Computed values

Compound  Symmetry  Case  Method  Remark  Result
InCu₃O₂  R3̄m  at 2.5 GPa  GGA-PBEsol  without LO-TO splitting  highest optical phonon frequency at Γ 610 cm⁻¹
alpha-SnO  P4/nmm  +2.4% axial strain in the [001] direction  PBE+D3(BJ)  -  strain averaged over the two transverse directions -0.167 %
CuAlOSe  R3m  -  SevenNet-0 (machine-learned potential)  doubtful: it relaxed to a cell whose proportions differ from the given one's by over 8%; without LO-TO splitting  highest optical phonon frequency at Γ 433 cm⁻¹
AlPO₄  I4̄  ε_biax = -1.5% in the (001) plane  LDA  without LO-TO splitting  highest optical phonon frequency at Γ 1086 cm⁻¹